PBEsol run on Si (silicon), migration of the Au interstitial, path: the lowest for long-range travel, charge +1 (remark: the same calculation in r2SCAN missed its lab check) finished: lowest principal value of the migration dipole tensor, P_saddle − ⟨P_ground⟩ with the ground state averaged over its orientations (positive when it dilates the lattice) = -3.0 eV, ΔP_2 (ΔP_1 ≤ ΔP_2 ≤ ΔP_3), principal values of the saddle-point elastic dipole minus the orientation-averaged ground-state dipole, positive = expansive = -1.5 eV, largest eigenvalue of ΔP_ij = P_ij(saddle) − ⟨P_ij(ground state)⟩ averaged over orientations (positive for lattice expansion) = -1.5 eV
r2SCAN on r2SCAN+rVV10 geometries run on amorphous Al2O3 with 7.2 F per nm², surface Al atom (bonded to F and 3 O, and to F of the adsorbate; 3.5 Å below the adsorbate-free surface's top heavy atom) beside reacted MoF6 (turned into F6MoO (with O from the slab, on Al)), coverage 0.90 per nm² (remark: one small patch, and a learned potential made the glass; the surface is metastable, as it has a lower form; other products may be lower) finished: Bader atomic charge q(Al) in the electronic ground state = 2.52 e, Bader atomic charge q(Al) in the core-hole final state, hole charge counted = 3.03 e
HSE06 on r2SCAN geometries run on low-density amorphous InGaZnO4 (5.53 g/cm³), In atom (bonded to 5 O at 2.05 to 2.22 Å) (the lower in coupling of 2 such), melt-quench model no. 1, without defects (remark: such values missed their lab check, which had only other elements; a learned potential made the glass) finished: ¹¹⁵In nuclear quadrupole coupling constant (C_Q) = -214 MHz
r2SCAN+rVV10 run on tetragonal-phase Hf0.5Zr0.5O2 with space group P42/nmc, film constrained in plane to the (111) net of the polar phase, biaxially strained by -2%, own lowest-energy orientation, alloy modeled by one Hf16Zr16O64 SQS (remark: the tetragonal cell is distorted, and is tetragonal only on average) finished: crystallographic density = 8.091 g/cm^3, effective polar phonon frequency = 298 cm-1
r²SCAN run on hexagonal lanthanum(III) oxide (P-3m1, trigonal), interstitial H (H_i), ground-state configuration along the migration path (remark: a rival form or path lies close; not checked against measurements) finished: lowest principal elastic dipole moment at charge +1 and E_F = E_v (positive sign: defect expands the lattice) = 1.7 eV, elastic dipole P_mid (intermediate eigenvalue, positive for outward expansion of the crystal), charge +1, E_F = VBM = 4.5 eV, largest eigenvalue of the defect force-dipole tensor at charge +1, with the Fermi level at the valence band edge (positive when the defect expands the lattice) = 7.7 eV
rev-vdW-DF2 run on H-transfer step from adsorbed CH3C(CH3)OH to the Ru(0001) surface, CH3C(CH3)OH* → CH3C(CH2)OH* + H* (remark: this method missed its lab check) finished: intrinsic activation energy of the surface step, from the adsorbed reactant = 0.47 eV
PBEsol run on wurtzite Al0.83Sc0.17N with 4.17% In on the cation sublattice, single-domain, fully relaxed Al38Sc8In2N48 supercell, one special quasi-random structure (remark: not checked against measurements) finished: piezoelectric coefficient e33 = 1.92 C m⁻², piezoelectric coefficient e31 = -0.69 C m⁻², piezoelectric coefficient e15 = -0.33 C m⁻², thin-film piezoelectric stress constant e31,f (clamped) = -1.57 C m⁻²
RPBE-D3//r2SCAN+rVV10 run on AlMe3 adsorbed on α-quartz SiO2(0001) with 9.7 geminal silanols per nm², coverage 0.70 × 10¹⁴ cm⁻², molecular state (remark: the same calculation in r2SCAN+rVV10 missed its lab check) finished: adsorption energy with respect to half a free trimethylaluminum dimer = -0.30 eV